First-principles data

We ran r2SCAN on ordered Ta2.5Nb0.5Rh (No. 115) and found that its electrons per atom (filled shells, Ta 5d) is 4.0, its band centre from the Fermi level (filled shells, Ta 5d) is -2.43 eV, its electrons per atom (filled shells, Nb 4d) is 4.3, its band centre from the Fermi level (filled shells, Nb 4d) is -2.41 eV, its electrons per atom (filled shells, Rh 4d) is 8.1 and its band centre from the Fermi level (filled shells, Rh 4d) is -3.39 eV.

We ran r2SCAN on CaLaPt2Zn2 (P-3m1) and found that its interband ε2 (3 eV) is 10 and its interband ε2 (5 eV) is 5.1.

When Ti2RuIn (No. 123) is calculated with r2SCAN, the formation energy is -0.44 eV per atom.

When Ra2ThO4 (Pbam) is calculated with r2SCAN, the mean electron effective mass is 0.50 electron masses.

When Pd6PtAu (No. 12) is calculated with r2SCAN, the states at the Fermi level per eV per atom of its element (Pd 4d) is 1.27, the states at the Fermi level per eV per atom of its element (Pt 5d) is 1.41 and the states at the Fermi level per eV per atom of its element (Au 5d) is 0.37.

We ran r2SCAN on LaIrGeN (No. 129) and found that its shear modulus is 76.5 GPa, its Young's modulus is 197 GPa, its Poisson ratio is 0.29, its density is 9.92 g/cm³, its hydrostatic bulk modulus is 155 GPa and its universal anisotropy index is 0.11.

We ran r2SCAN on Ba2LaF7 (No. 8) and found that its nearest neighbours (La–F) is 2.42 Å, its nearest neighbours (F–F) is 2.48 Å and its nearest neighbours (Ba–F) is 2.58 Å.

When FeNiPt (No. 9) is calculated with r2SCAN, the sizes of spin moments (with spin-orbit coupling, Fe) is 3.25 μB, the sizes of spin moments (with spin-orbit coupling, Ni) is 0.75 μB, the sizes of spin moments (with spin-orbit coupling, Pt) is 0.37 μB and the net spin moment (with spin-orbit coupling) is 4.18 μB per formula unit.

When BaPuO4 (No. 57) is calculated with r2SCAN+U, the energy above hull is 0.0 meV/atom and the density is 7.77 g/cm³.

When YMg14Cu (Amm2) is calculated with r2SCAN, the mean Bader basin volume (Y) is 21.5 Å³, the mean Bader basin volume (Mg) is 19.2 Å³ and the mean Bader basin volume (Cu) is 46.6 Å³.

We ran r2SCAN+rVV10 on Ag3SiTe4 (No. 121) and found that its absorption of a small sphere in water (400 to 700 nm) is 7.1 μm²/μm³ and its absorption of a small sphere in water (700 to 1350 nm) is 12 μm²/μm³.

When MgAlSi (No. 129) is calculated with r2SCAN, the volume is 17.9 Å³ per atom.

When Na3Mg2UTe6 (No. 12) is calculated with r2SCAN+rVV10, the mean electron effective mass is 4.70 electron masses.

When MnPd6Pt2 (No. 12) is calculated with r2SCAN, the states at the Fermi level per eV per atom of its element (Mn 3d) is 0.27, the states at the Fermi level per eV per atom of its element (Pd 4d) is 1.38 and the states at the Fermi level per eV per atom of its element (Pt 5d) is 1.62.

When C6H16Br4N2Pb (P21/c) is calculated with r2SCAN+rVV10, the computed least direct gap is 2.94 eV and the computed band gap with spin-orbit coupling is 2.20 eV.

We ran r2SCAN+rVV10 on technetium trichloride (TcCl3) (No. 12) and found that its field gradient Vzz (Tc) is -8.13 ×10²¹ V/m², its field gradient's asymmetry (Tc) is 0.29, its quadrupole coupling size (Tc) is 25.3 MHz and its highest NQR line (Tc) is 4.19 MHz.